Simulation summary

At the r2SCAN+rVV10 level, the (21-30) 180° domain wall in wurtzite GaN (IDB* model, kink interval 2½ cells, step mechanism: kink motion, biaxial strain (in the plane perpendicular to the polarization axis): +5%) shows a d_mean(Ga) inside a domain of 1.995 Å, a ⟨d(Ga)⟩ at the DW of 1.994 Å and a d_mean(Ga) at the domain-wall-motion transition state of 2.001 Å.